formula  symmetry  case  theory  remark  electron affinity [eV]
Ta₂CuO₆  P-1  (001) facet, 17.8 Å film  r2SCAN meta-GGA  not the ground state  3.94
IrSbTe  P213  (001) surface, 9.6 Å film  DFT (PBEsol)  -  4.64
ordered W₀.₄Mo₀.₆S₂  Cm  nanosheet, 2 layers  vdW-DF-cx  doubtful  4.37
CdKAs  P4/nmm  (100) facet, 9.0 Å film  TASK  -  1.25